DFT results

formula, system, functional, remark, stable charge state at the VBM of 4H-SiC [e], most stable charge state when EF lies at the CBM of 4H-SiC [e]
interstitial O near the interface of SiO2 on the polar faces of 4H-SiC (model 3), "4.6 Å into the 4H-SiC from interface 1, the Si face, (0001), of 4H-SiC against SiO2, bonded to 1 C + 1 Si at charge 0, bonded to 3 Si at charge -2", HSE06, one site in one model; shallow levels aren't counted, 0.00, -2